Calculated properties

With SCAN, we obtain for ordered MgSe0.5Te0.5 (space group P-4m2) a cell volume per atom of 29.6 Å3/atom.

With SCAN, we obtain for TaTiO4 (space group I41md) a net spin moment of 0.17 Bohr magnetons per atom.